Within r2SCAN+rVV10//rev-vdW-DF2, the loss of one Cl atom from adsorbed RhCl2 to the Rh(211) surface, leaving RhCl* and Cl*, at a CO precoverage of 5.6 per nm² (supercell area of 1.07 nm²) (remark: the same calculation in rev-vdW-DF2 missed its lab check on clean surfaces' barriers; the slab's lower magnetic state isn't used) is found to have a barrier height from the adsorbed reactant to the transition state of 0.35 eV, a transition-state energy relative to the separately adsorbed products of 0.39 eV and a transition-state destabilization relative to the clean surface, both energies referenced to the gas (positive = less stable) of 0.77 eV.